DFT results

* saddle point for O migration into the Rh(100) surface, between the most favorable site in the first 2.15 Å below the surface and the most favorable one 2.15–4.3 Å down, 1.7 O atoms/nm²: rev-vdW-DF2 (remark: the saddle leads to a state with a displaced host atom) height of O relative to the top atomic plane of the clean surface -1.83 Å, r(O–nearest Rh) 1.91 Å, Bader charge of the oxygen atom -0.80 e